Calculated properties

| Compound | System | Functional | Remark | Result |
|---|---|---|---|---|
| CH3CH2CH2 adsorbate on Ru(10-11) | - | r²SCAN+rVV10//rev-vdW-DF2 | the same calculation in rev-vdW-DF2 missed its lab check | E_f (vs. CH4(g), H2(g)) 1.02 eV |
| Rh(CO)3 adsorbate on Rh(111) | - | r²SCAN+rVV10//rev-vdW-DF2 | the same calculation in rev-vdW-DF2 missed its lab check; the slab's lower magnetic state isn't used | E_form using solid Rh and CH4, H2O and H2 gases as references 3.69 eV |
| O-site Cl in amorphous In-Zn mixed oxide ([In]:[Zn] = 2:1) | at an O site originally bonded to Zn at 1.87 Å, In at 2.04 Å, Zn at 2.05 Å, Fermi level at the conduction band minimum, against ½Cl2 and ½O2 | HSE06 (relaxed in HSE06) | a learned potential made the glass; not checked against measurements; one site in one model | formation energy at charge +1 0.82 eV; formation energy at charge -1 2.00 eV |
| CH2CHCH2 adsorbed on Mo(110) | - | RPBE//rev-vdW-DF2 | the same calculation in rev-vdW-DF2 missed its lab check | E_f (vs. CH4(g), H2(g)) 2.42 eV |